At the GW (G0W0 from PBE) level, tetragonal PbTiO3 (P4mm) (+3.6% uniaxial strain along [001], other dimensions held) shows a calculated band gap of 3.91 eV.
According to GGA-PBEsol, SrCaGe (Pnma) (on the lattice of SrCaSi) has a mean distance to the nearest neighbour of 3.085 Å and a mean distance from the Ge site to its 9 nearest neighbours of 3.255 Å.
According to GGA-PBE, CuPt-ordered Ga2AsSb (R3m, no. 160) (remark: doubtful) has a volume of 27.0 Å³ per atom.
At the SevenNet-0 (machine-learned potential) level, Mn2NiZnAl4 (Pmmm) (remark: without LO-TO splitting) shows a top optical phonon of 381 cm⁻¹.